DFT results

Formula  Case  Method  Remark  Quadrupole interaction constant eQV_zz/h for zirconium-91 [MHz]
monoclinic ZrO2  Co(Zr), charge 0, spin 5/2, about C1 symmetry, nucleus: Zr with 7 O at 2.05 to 2.26 Å, 3.8 Å from the atom with the most spin  PBEsol on HSE06 geometries  not checked against measurements  -29.5